Simulation summary

1. orthorhombic La2Cu3Au in Fmmm: r2SCAN n(La 5d) per atom summed over filled states 2.3, mean energy of the filled lanthanum 5d states measured from the Fermi level -2.36 eV, n(La 4f) per atom summed over filled states 0.2, mean energy of the filled lanthanum 4f states measured from the Fermi level -2.02 eV, n(Cu 3d) per atom summed over filled states 9.7, mean energy of the filled copper 3d states measured from the Fermi level -3.04 eV
2. LaCuAg2 in C2/c: r2SCAN n(Ag 4d) per atom summed over filled states 9.8, mean energy of the filled silver 4d states measured from the Fermi level -5.09 eV
3. monoclinic NaGe(CO3)(PO4) in P21/m: r2SCAN n(Ge 4s) per atom summed over filled states 0.6, occupied Ge 4s band center relative to the valence band maximum -9.11 eV, n(Ge 4p) per atom summed over filled states 1.0, occupied Ge 4p band center relative to the valence band maximum -6.17 eV, n(C 2p) per atom summed over filled states 1.4, occupied C 2p band center relative to the valence band maximum -5.06 eV
4. Ag2Te3S in Cc: r2SCAN+rVV10 n(Ag 4d) per atom summed over filled states 9.8, occupied Ag 4d band center relative to the valence band maximum -4.29 eV, n(Te 5s) per atom summed over filled states 1.9, occupied Te 5s band center relative to the valence band maximum -11.75 eV, n(Te 5p) per atom summed over filled states 4.1, occupied Te 5p band center relative to the valence band maximum -3.59 eV
5. orthorhombic Pa2Se4Br in Ima2: r2SCAN+rVV10 n(Pa 6d) per atom summed over filled states 2.6, n(Pa 5f) per atom summed over filled states 1.7, mean energy of the filled protactinium 5f states measured from the Fermi level -1.94 eV, n(Se 4p) per atom summed over filled states 4.2, mean energy of the filled selenium 4p states measured from the Fermi level -3.16 eV, n(Br 4p) per atom summed over filled states 5.1
6. rhombohedral Cs3La3ZrSe8 in R-3m: r2SCAN+rVV10 n(Se 4p) per atom summed over filled states 4.8, occupied Se 4p band center relative to the valence band maximum -1.28 eV
7. cubic Mn5Al8 in I-43m: r2SCAN n(Mn 3d) per atom summed over filled states 5.9, mean energy of the filled manganese 3d states measured from the Fermi level -2.44 eV, n(Al 3p) per atom summed over filled states 2.4, mean energy of the filled aluminum 3p states measured from the Fermi level -4.08 eV
8. monoclinic Ce2UTaN6 in P21/c: r2SCAN n(Ce 5d) per atom summed over filled states 1.4, mean energy of the filled cerium 5d states measured from the Fermi level -3.53 eV, n(Ce 4f) per atom summed over filled states 1.0, mean energy of the filled cerium 4f states measured from the Fermi level -1.21 eV, n(U 6d) per atom summed over filled states 1.8, mean energy of the filled uranium 6d states measured from the Fermi level -4.13 eV
9. monoclinic ZrTi2Ni2Pd2As4 in Pm: r2SCAN n(Pd 4d) per atom summed over filled states 9.2, mean energy of the filled palladium 4d states measured from the Fermi level -3.72 eV, n(As 4s) per atom summed over filled states 1.6, mean energy of the filled arsenic 4s states measured from the Fermi level -12.23 eV, n(As 4p) per atom summed over filled states 3.8, mean energy of the filled arsenic 4p states measured from the Fermi level -4.34 eV
10. tetragonal SrAg2MnS4 in I-42m: r2SCAN n(Ag 4d) per atom summed over filled states 9.7, mean energy of the filled silver 4d states measured from the Fermi level -4.12 eV, n(Mn 3d) per atom summed over filled states 5.3, mean energy of the filled manganese 3d states measured from the Fermi level -2.85 eV, n(S 3p) per atom summed over filled states 5.0, mean energy of the filled sulfur 3p states measured from the Fermi level -2.92 eV
11. orthorhombic Cs2KHgBr5 in Cmc21: r2SCAN+rVV10 n(Br 4p) per atom summed over filled states 5.7, occupied Br 4p band center relative to the valence band maximum -0.92 eV
12. hexagonal Na3Ba3AsP2 in P-62m: r2SCAN+rVV10 n(P 3p) per atom summed over filled states 4.9, occupied P 3p band center relative to the valence band maximum -0.94 eV
13. orthorhombic Rb2Zn3S4 in Ibam: r2SCAN n(Rb 4p) per atom summed over filled states 6.0, occupied Rb 4p band center relative to the valence band maximum -10.41 eV, n(Zn 3d) per atom summed over filled states 10, occupied Zn 3d band center relative to the valence band maximum -5.85 eV, n(S 3p) per atom summed over filled states 5.3, occupied S 3p band center relative to the valence band maximum -1.78 eV
14. trigonal Rb2PaCl6 in P-3m1: r2SCAN+rVV10 n(Rb 4p) per atom summed over filled states 6.0, occupied Rb 4p band center relative to the valence band maximum -11.59 eV, n(Pa 6d) per atom summed over filled states 2.2, n(Pa 5f) per atom summed over filled states 1.8, occupied Pa 5f band center relative to the valence band maximum -1.67 eV, n(Cl 3p) per atom summed over filled states 5.4
15. rhombohedral Ni3S8 in R-3: r2SCAN n(Ni 3d) per atom summed over filled states 8.5, mean energy of the filled nickel 3d states measured from the Fermi level -2.87 eV, n(S 3p) per atom summed over filled states 4.3, mean energy of the filled sulfur 3p states measured from the Fermi level -4.30 eV
16. orthorhombic BaLaPdSe3 in Cmcm: r2SCAN+rVV10 n(Ba 5p) per atom summed over filled states 6.0, mean energy of the filled barium 5p states measured from the Fermi level -12.80 eV, n(La 5d) per atom summed over filled states 1.9, n(La 4f) per atom summed over filled states 0.2, mean energy of the filled lanthanum 4f states measured from the Fermi level -1.34 eV, n(Pd 4d) per atom summed over filled states 9.2
17. tetragonal PaTcPO in P4/nmm: r2SCAN n(P 3p) per atom summed over filled states 3.4, mean energy of the filled phosphorus 3p states measured from the Fermi level -4.52 eV, n(O 2p) per atom summed over filled states 4.6, mean energy of the filled oxygen 2p states measured from the Fermi level -5.98 eV
18. hexagonal Y3IrAl3Ge2 in P-62m: r2SCAN n(Ge 4s) per atom summed over filled states 1.3, mean energy of the filled germanium 4s states measured from the Fermi level -9.26 eV, n(Ge 4p) per atom summed over filled states 3.1, mean energy of the filled germanium 4p states measured from the Fermi level -3.09 eV
19. Hf3Ir2In3 in P-62m: r2SCAN n(In 5p) per atom summed over filled states 2.3, mean energy of the filled indium 5p states measured from the Fermi level -3.40 eV
20. tetragonal BaMgInGa2 in I-4m2: r2SCAN n(Ga 4s) per atom summed over filled states 1.3, mean energy of the filled gallium 4s states measured from the Fermi level -6.29 eV, n(Ga 4p) per atom summed over filled states 2.8, mean energy of the filled gallium 4p states measured from the Fermi level -2.21 eV
21. tetragonal MgPd3B in P4/mbm: r2SCAN n(Pd 4d) per atom summed over filled states 9.3, mean energy of the filled palladium 4d states measured from the Fermi level -3.56 eV, n(B 2p) per atom summed over filled states 2.5, mean energy of the filled boron 2p states measured from the Fermi level -4.81 eV
22. Rb4NpSe5 in I4: r2SCAN+rVV10 n(Rb 4p) per atom summed over filled states 6.0, mean energy of the filled rubidium 4p states measured from the Fermi level -10.40 eV, n(Np 6d) per atom summed over filled states 2.6, n(Np 5f) per atom summed over filled states 3.9, mean energy of the filled neptunium 5f states measured from the Fermi level -1.01 eV, n(Se 4p) per atom summed over filled states 4.7
23. cubic FeCoIrAl in F-43m: r2SCAN n(Fe 3d) per atom summed over filled states 6.5, mean energy of the filled iron 3d states measured from the Fermi level -3.83 eV, n(Co 3d) per atom summed over filled states 7.9, mean energy of the filled cobalt 3d states measured from the Fermi level -2.36 eV, n(Ir 5d) per atom summed over filled states 8.2, mean energy of the filled iridium 5d states measured from the Fermi level -3.60 eV
24. cubic LuGaF6 in Fm-3m: r2SCAN n(Ga 4p) per atom summed over filled states 0.5, occupied Ga 4p band center relative to the valence band maximum -3.68 eV, n(F 2p) per atom summed over filled states 5.6, occupied F 2p band center relative to the valence band maximum -2.03 eV
25. orthorhombic Ba4GeSiS8 in Pmc21: r2SCAN+rVV10 n(S 3p) per atom summed over filled states 5.0, occupied S 3p band center relative to the valence band maximum -1.73 eV
26. tetragonal Ag3F2 in I4/mmm: r2SCAN n(Ag 4d) per atom summed over filled states 9.9, mean energy of the filled silver 4d states measured from the Fermi level -3.51 eV, n(F 2p) per atom summed over filled states 5.7, mean energy of the filled fluorine 2p states measured from the Fermi level -4.81 eV
27. tetragonal Sr2Pd4GeSi3 in P-4m2: r2SCAN n(Pd 4d) per atom summed over filled states 9.3, mean energy of the filled palladium 4d states measured from the Fermi level -3.80 eV, n(Ge 4s) per atom summed over filled states 1.5, mean energy of the filled germanium 4s states measured from the Fermi level -8.65 eV, n(Ge 4p) per atom summed over filled states 3.0, mean energy of the filled germanium 4p states measured from the Fermi level -3.14 eV
28. monoclinic TlPH2Se2 in C2/m: r2SCAN+rVV10 n(Se 4p) per atom summed over filled states 4.5, occupied Se 4p band center relative to the valence band maximum -1.78 eV
29. rhombohedral La2Pd15Ag2 in R-3m: r2SCAN n(Ag 4d) per atom summed over filled states 9.8, mean energy of the filled silver 4d states measured from the Fermi level -4.36 eV
30. monoclinic TlBiCdSe3 in P21/m: r2SCAN+rVV10 n(Cd 4d) per atom summed over filled states 10, occupied Cd 4d band center relative to the valence band maximum -8.16 eV, n(Se 4p) per atom summed over filled states 4.7, occupied Se 4p band center relative to the valence band maximum -1.92 eV
31. CrFeP in Pnma: r2SCAN n(Cr 3d) per atom summed over filled states 5.1, occupied Cr 3d band center relative to the valence band maximum -2.20 eV, n(Fe 3d) per atom summed over filled states 7.1, occupied Fe 3d band center relative to the valence band maximum -1.98 eV, n(P 3p) per atom summed over filled states 3.7, occupied P 3p band center relative to the valence band maximum -5.26 eV
32. Nb2RuAu in P4/mmm: r2SCAN n(Nb 4d) per atom summed over filled states 4.2, mean energy of the filled niobium 4d states measured from the Fermi level -2.27 eV, n(Ru 4d) per atom summed over filled states 7.3, mean energy of the filled ruthenium 4d states measured from the Fermi level -2.31 eV, n(Au 5d) per atom summed over filled states 9.4, mean energy of the filled gold 5d states measured from the Fermi level -5.69 eV